compound	symmetry	case	functional	result
Mo1 P3 Ta1 W1(010) surface	Amm2, orthorhombic	thickness t = 9.7 Å	GGA-PBEsol	electronic density of states near the Fermi level (within about 0.2 eV) 0.656 states/eV per atom
ordered In<sub>0.75</sub>Al<sub>0.125</sub>Ga<sub>0.125</sub>Te	Amm2, orthorhombic	-	r²SCAN	enthalpy of formation -0.4 eV atom⁻¹